Computed values

C6H9N5O4 (P-1, no. 2)
functional: r2SCAN+rVV10
elastic constant C11: 64.3 GPa
elastic constant C12: 13.2 GPa
elastic constant C13: 15.6 GPa
elastic constant C22: 25.6 GPa
elastic constant C23: 13.0 GPa
elastic constant C33: 33.9 GPa